formula, symmetry, system, method, remark, result
monoclinic InGaZnO4 (IGZO), "P2/m, No. 10", "Si–Li complex (Si_Ga–Li_Zn), Ga and Zn ordered in rows, charge 0, atom: O with 1 Si at 1.64 Å, 1 Ga at 1.95 Å and 1 Li at 2.19 Å, 1.6 Å from the defect", r²SCAN ΔSCF, such values missed their lab check, "O 1s XPS chemical shift vs. the equivalent site in the defect-free crystal 0.39 eV; O 1s core-level binding energy shift relative to the average over O sites in the perfect crystal 0.65 eV; initial-state term of ΔEB(O 1s) (defective minus perfect crystal, same site) -0.08 eV; screening contribution to the O 1s binding-energy shift with respect to the corresponding site in the pristine crystal 0.47 eV"
α-cristobalite SiO2(101) slab with single (Q3) silanols at a coverage of 4.9 nm⁻², -, "O atom (in a molecule with no bond to the surface; bonded to C; accepting 2 H bonds from O) of intact adsorbed MeCHO, adsorbed at a surface density of 0.61 × 10¹⁴ per cm²", PBEsol ΔSCF on r²SCAN+rVV10 geometries, "not checked against measurements; at best metastable, as a reacted form is lower; less sure, as electrons probably drifted into a level that the hole pulls down", core-level O 1s binding-energy shift (relative to O bonded to C in gaseous MeCHO) 0.39 eV